First-principles data

According to HSE06, the F–H complex (F_O–H_i) in hexagonal germanium dioxide (charge-state-specific ground-state geometry) (remark: the pair may not be bound; it may have changed its form; not checked against measurements) has a change in defect formation energy at +2% biaxial strain in the (001) plane for charge state +2, with the Fermi level at the VBM of 32 meV.